Computed values

| Crystal | Symmetry | Functional | Remark | Result |
|---|---|---|---|---|
| N5 Tb4 Zr2 | C2/m, No. 12 | r2SCAN | 4f moments left out | net magnetization 0.0 Bohr magnetons per atom |
| Cs1 In7 Sc6 Te14 | R-3, No. 148 | r2SCAN+rVV10 | - | density 5.74 g cm⁻³; cohesive energy per atom 3.75 eV atom⁻¹; Fermi-level density of states 0.348 per eV per atom |